Compound; Space group; Case; measured; Theory; Remark; Result
TiRu2Al; P4/mmm; -; -; r2SCAN; -; "lattice constant a 3.035 Å; lattice constant c 6.024 Å"
Rb2VCl4Br2; I4/mmm; Cs substituting for Rb, 1 in 8; -; r2SCAN; doubtful: the cells may be in different spin or electronic states, so their differences needn't come from the stated change; "lattice constant a 7.184 Å; lattice constant c 10.30 Å; mean distance from the doped site to its 12 nearest neighbours 3.652 Å; change in volume per atom 2.016 %"
RuO2; Pa-3; Br substituting for O, 1 in 16; -; r2SCAN; -; "lattice constant a 4.941 Å; mean distance from the doped site to its 3 nearest neighbours 2.235 Å; change in volume per atom 6.366 %"
As2S5; No. 15; S-site Se (site 2 of 3), 1 of 20 replaced; -; r2SCAN+D3(BJ); -; "lattice constant a 14.27 Å; lattice constant b 8.642 Å; lattice constant c 6.225 Å; mean distance from the doped site to its nearest neighbour 2.134 Å; change in volume per atom 0.708 %"
Sc3Hf5P8; No. 166; P-site Cl (next to 4 Hf and 2 Sc), doped with 6.25% chlorine; -; r2SCAN; -; "lattice constant a 7.438 Å; lattice constant c 18.27 Å; mean distance from the doped site to its 6 nearest neighbours 2.838 Å; change in volume per atom 0.693 %"
Hf4Co7Ge6; No. 229; -; -; r2SCAN; -; lattice constant a 7.779 Å
HfTaSnSe6; No. 156; Sn-site Al, 1 of 4 replaced; -; r2SCAN+D3(BJ); -; "lattice constant a 3.665 Å; lattice constant c 18.56 Å; mean distance from the doped site to its 6 nearest neighbours 2.561 Å; change in volume per atom -1.849 %"
MgIn2GeO6; No. 146; -; -; r2SCAN; -; "lattice constant a 5.248 Å; lattice constant c 13.84 Å"
Gd2SnS5; No. 55; Gd-site Hf, 1 of 8 replaced; -; PBEsol; -; "lattice constant a 7.575 Å; lattice constant b 11.27 Å; lattice constant c 3.792 Å; mean distance from the doped site to its 8 nearest neighbours 2.714 Å; change in volume per atom -0.989 %"
GaAl2N3; C2/m; C substituting for N (site 1 of 4), 1 in 18; -; r2SCAN; -; "lattice constant a 12.70 Å; lattice constant b 2.905 Å; lattice constant c 5.818 Å; mean distance from the doped site to its 6 nearest neighbours 2.051 Å; change in volume per atom 0.914 %"
Cr3Si-type Mo3Al; -; Al-site Ti, 1 of 8 replaced; -; r2SCAN; -; "lattice constant a 4.956 Å; mean distance from the doped site to its 12 nearest neighbours 2.783 Å; change in volume per atom 0.605 %"
NaZnSO4F; No. 15; O-site P (site 2 of 2), 1 of 16 replaced; -; HSE06; -; "lattice constant a 7.506 Å; lattice constant b 8.783 Å; lattice constant c 7.054 Å; mean distance from the doped site to its nearest neighbour 2.098 Å; change in volume per atom 12.80 %"
YAgSe2; P-421m; Ba substituting for Y, 12.5% Ba; -; r2SCAN; -; "lattice constant a 6.894 Å; lattice constant c 4.297 Å; mean distance from the doped site to its 6 nearest neighbours 3.139 Å; change in volume per atom 3.814 %"
Sc7NiCl12; No. 148; Sc-site Ca (next to 6 Cl), 1 of 14 replaced; -; r2SCAN; -; "lattice constant a 13.23 Å; lattice constant c 9.302 Å; mean distance from the doped site to its 6 nearest neighbours 2.705 Å; change in volume per atom 1.917 %"
CrMnO4; Cmcm; In substituting for Cr, 1 in 6; -; r2SCAN; not the ground state; "lattice constant a 5.629 Å; mean distance from the doped site to its 4 nearest neighbours 2.024 Å"
Ca2In4O7N; No. 1; dopants far apart; -; PBEsol; -; "lattice constant a 5.606 Å; lattice constant b 6.459 Å; lattice constant c 10.76 Å; shortest distance between the two N atoms 4.242 Å"
Sr3BiO6; No. 148; Bi-site Sn (site 2 of 2), 1 of 4 replaced; -; r2SCAN; -; "lattice constant a 10.11 Å; lattice constant c 11.78 Å; mean distance from the doped site to its 6 nearest neighbours 2.076 Å; change in volume per atom -0.594 %"
InGaZnO4; No. 160; Ga-site Na, 1 of 4 replaced; -; r2SCAN; -; "lattice constant a 3.368 Å; lattice constant c 25.23 Å; mean distance from the doped site to its 5 nearest neighbours 2.156 Å; change in volume per atom 1.347 %"
PtSnS; No. 29; -; -; r2SCAN; -; "lattice constant a 6.166 Å; lattice constant b 6.172 Å; lattice constant c 6.145 Å"
Al6C3N2; No. 166; -; a = 3.248, c = 40.03 Å (15R); PBEsol; -; "lattice constant a 3.259 Å; lattice constant c 40.32 Å"
YBiO4; P2/c; S substituting for O (next to 1 Bi and 2 Y), 1 in 16; -; r2SCAN; -; "lattice constant a 5.349 Å; lattice constant b 5.662 Å; lattice constant c 5.524 Å; mean distance from the doped site to its 3 nearest neighbours 2.548 Å; change in volume per atom 5.481 %"
Ta2IrCo2; P4/mbm; -; -; r2SCAN; -; "lattice constant a 6.784 Å; lattice constant c 3.008 Å; density 16.12 g/cm³; mean distance to the nearest neighbour 2.466 Å; mean distance from Ta to its 6 nearest neighbours 2.518 Å"
TiNi4Cu3; Fmmm; Ta substituting for Ti, 1 in 4; -; r2SCAN; -; "lattice constant a 5.181 Å; lattice constant b 5.184 Å; lattice constant c 13.60 Å; mean distance from the doped site to its 12 nearest neighbours 2.551 Å; change in volume per atom 0.760 %"
Ag5PS4Cl2; No. 8; -; -; r2SCAN; -; "lattice constant a 6.205 Å; lattice constant b 11.21 Å; lattice constant c 7.408 Å"
Y3Ag3Ga8; No. 12; Y-site Lu (17-fold site), 1 of 6 replaced; -; r2SCAN; -; "lattice constant a 13.58 Å; lattice constant b 9.489 Å; lattice constant c 4.274 Å; mean distance from the doped site to its 17 nearest neighbours 3.242 Å; change in volume per atom -0.553 %"
Ca2Pt3NiGe4; C222; -; -; r2SCAN; -; "lattice constant a 5.983 Å; lattice constant b 5.992 Å; lattice constant c 10.18 Å"
Sr2MnNi3Ge4; No. 21; Ni-site Ag (5-fold site), 1 of 9 replaced; -; r2SCAN; -; "lattice constant a 5.983 Å; lattice constant b 6.002 Å; lattice constant c 10.20 Å; mean distance from the doped site to its 5 nearest neighbours 2.676 Å; change in volume per atom 2.358 %"
Pd3Ag2Al; C2/m; Tl substituting for Al, 1 in 6; -; r2SCAN; -; "lattice constant a 4.228 Å; lattice constant b 12.67 Å; lattice constant c 7.021 Å; mean distance from the doped site to its 12 nearest neighbours 2.844 Å; change in volume per atom 1.712 %"
CaTiSb2; R3m; -; -; r2SCAN; -; "lattice constant a 4.109 Å; lattice constant c 21.95 Å"
BaV2P2; No. 139; -; -; r2SCAN; -; "lattice constant a 3.815 Å; lattice constant c 13.57 Å"
NiCr2Te4; No. 141; -; -; PBEsol; -; "lattice constant a 7.686 Å; lattice constant c 10.87 Å"
YIrSi3; I4mm; -; -; r2SCAN; -; "lattice constant a 4.174 Å; lattice constant c 9.784 Å; density 7.118 g/cm³; mean distance to the nearest neighbour 2.485 Å; shortest distance between two atoms 2.324 Å"